{"formula": "AbA AbA-stacked bilayer of WSSe (Se-W-S from the bottom) over WSSe (S-W-Se from the bottom)", "case": "1 GPa out-of-plane compression, bottom-to-top site notation, anions capitalized", "xc": "DFT (LDA)", "remark": "not checked against measurements", "energy (enthalpy) difference with respect to the AbA BcB configuration [meV per unit cell]": 96.78, "perpendicular distance between facing atomic planes of neighbouring layers [angstrom]": 3.651}